{"compound": "WS2", "space_group": "P6_3/mmc", "system": "(0001) biaxial strain, ε∥ = +2%, ε⊥ = 0", "method": "GFN1-xTB (tight binding)", "strain energy per atom [meV/atom]": 9.986, "average in-plane normal stress (+ tensile, − compressive) [GPa]": 4.511}
{"compound": "beta-InGaO3", "system": "(010)-plane biaxial strain: +4.5%", "method": "PET-OMat-S (machine-learned potential)", "strain energy per atom [meV/atom]": 37.52, "average in-plane normal stress (+ tensile, − compressive) [GPa]": 9.818}
{"compound": "TiC", "space_group": "F-43m", "system": "in the SnC lattice", "method": "DFT (PBEsol)", "computed minimum direct energy gap [eV]": 0.573}
{"compound": "Lu2MnS4 thiospinel", "system": "+1.5% uniaxial deformation along [110]", "method": "PET-OMat-S+D3(BJ) (machine-learned potential)", "strain energy per atom [meV/atom]": 1.046, "longitudinal stress in uniaxial tension (+) or compression (−) [GPa]": 0.901}
{"compound": "Sr2MgWO6", "space_group": "I4/m", "method": "DFT (PBE)", "cell volume per atom [Å³ per atom]": 12.8}
{"compound": "CaCuP", "space_group": "P6_3/mmc", "method": "DFT (r2SCAN)", "remark": "doubtful: it includes the strain energy of another functional's geometry", "formation energy from the elements [eV/atom]": -0.99}
{"compound": "RbSn2AsBr2", "space_group": "P-6m2", "method": "DFT (r2SCAN)", "remark": "without LO-TO splitting", "highest Γ-point phonon frequency [1/cm]": 159}
{"compound": "Pt4SiGe3", "space_group": "Pm", "method": "DFT (PBE)", "average DOS within approximately ±0.2 eV of the Fermi level [states/eV per atom]": 0.244}
{"compound": "Si2GeSn", "space_group": "R3m", "system": "[11-20] axis strained by -1.5%, remaining dimensions unchanged", "method": "DFT (LDA)", "computed E_gap [eV]": 0.00}
{"compound": "W3MoS6Te2", "space_group": "Pm", "system": "(001)-plane biaxial strain: +0.75%", "method": "PBE+D3(BJ)", "cell volume per atom [Å³ per atom]": 19.5}
{"compound": "wurtzite GaAs", "system": "-1.5% uniaxial deformation along [11-20]", "method": "GFN1-xTB (tight binding)", "strain energy per atom [meV/atom]": 1.422, "longitudinal stress in uniaxial tension (+) or compression (−) [GPa]": -1.294}
{"compound": "LiBiCl6", "space_group": "R-3", "method": "PET-MAD-S 1.6 (machine-learned potential)", "cell volume per atom [Å³ per atom]": 25.4}
{"compound": "HgZnS2", "space_group": "P3m1", "system": "(11-20)-plane biaxial strain: +2%", "method": "WC", "computed E_gap [eV]": 0.00}
{"compound": "LiZnB2", "space_group": "P-6m2", "system": "4 GPa", "method": "DFT (PBE)", "average DOS within approximately ±0.2 eV of the Fermi level [states/eV per atom]": 0.145}
{"compound": "3C-SiC", "system": "(001)-plane biaxial strain: -1%", "method": "Tersoff (force field)", "strain energy per atom [meV/atom]": 2.751, "average in-plane normal stress (+ tensile, − compressive) [GPa]": -4.299}
{"compound": "Ca2SrPBi", "space_group": "P4/mmm", "method": "DFT (r2SCAN)", "remark": "doubtful: it includes the strain energy of another functional's geometry", "formation energy from the elements [eV/atom]": -1.09}
{"compound": "SiGe", "space_group": "P3m1", "system": "+1% uniaxial deformation along [0001]", "method": "DFT (PBE)", "computed minimum direct energy gap [eV]": 0.680}
{"compound": "3R-CuInO2", "method": "SCAN", "computed E_gap [eV]": 0.66}
{"compound": "Fe3Co2Pd", "space_group": "P4/mmm", "system": "in the Fe3Co2Ni lattice", "method": "DFT (PBEsol)", "mean NN distance [Å]": 2.401, "average distance from the Pd site to its 14 nearest neighbors [Å]": 2.663}
{"compound": "InGaSSe", "system": "two-dimensional (2D) nanosheet", "method": "DFT (PBE)", "remark": "doubtful", "CBM depth below vacuum [eV]": 3.88}
{"compound": "BiAsSe2Te", "space_group": "R3m", "method": "LAK", "computed E_gap [eV]": 0.33}
{"compound": "LuTiO3Cl", "space_group": "C2/m", "system": "-0.8% biaxial strain in the (010) plane", "method": "PET-MAD-S 1.6 (machine-learned potential)", "cell volume per atom [Å³ per atom]": 14.3}
{"compound": "Ba2CaTi3O9", "space_group": "Amm2", "method": "DFT (PBE)", "formation energy from the elements [eV/atom]": -3.09}
{"compound": "AlNO4", "space_group": "I-4", "method": "DFT (PBEsol)", "remark": "without LO-TO splitting", "highest Γ-point phonon frequency [1/cm]": 941}